First-principles data

H interstitial close to the Ge(001)/Al₂O₃ interface, 0.2 Å into the Ge from interface 1, the upper (001) face of Ge against Al2O3, bonded to 1 O at charge +1, bonded to 1 Ge at charge -1; HSE06 hybrid DFT (remark: one site in one model); net spin moment, q = -1: 0.00 μB; d_min of the H atom (bond to Ge, q = -1): 1.526 Å; IAO-based partial atomic charge on H at total charge -1: -0.06 e
CO adsorbed on Si-terminated NiSi2(111) precovered with 10.4 Si per nm², 1.15 nm² cell; r²SCAN+rVV10//rev-vdW-DF2 (remark: the same calculation in rev-vdW-DF2 missed its lab check on clean surfaces; it binds differently on the clean surface); weakening of adsorption relative to the clean surface (positive if weaker): 0.11 eV
w-aluminum nitride, Ga–vacancy complex (Ga(Al)–V(N)), net spin moment: 1 μB for charge +2, 0 μB for charge +1; DD-r²SCAN (remark: such values missed their lab check); PL FWHM (0 K, electron capture, initial charge +2): 0.53 eV
gas-phase ion-pair formation e⁻ + AlMe2(NC4H8) → AlMe(NC4H8)⁺ + CH3⁻ + e⁻, ligand: pyrrolidino; B2GP-PLYP-D3(BJ)//ωB97X-D3(BJ) (remark: not checked against measurements); thermochemical threshold at 0 K: 9.62 eV